γ-TiCu ((110) in-plane biaxial strain of -1.5%) was studied in PBEsol, where its electronic density of states near the Fermi level (within about 0.2 eV) equals 0.586 states/eV per atom, its average vF equals 3.960 10⁵ m/s, its strain energy per atom equals 5.543 meV/atom and its average in-plane stress (tensile positive) equals -4.602 GPa.
Within r²SCAN+rVV10, orthorhombic GeS [Pnma] (+0.8% uniaxial strain along [001]) is found to have a strain energy per atom of 0.114 meV/atom and a longitudinal stress in uniaxial tension (+) or compression (−) of 0.218 GPa.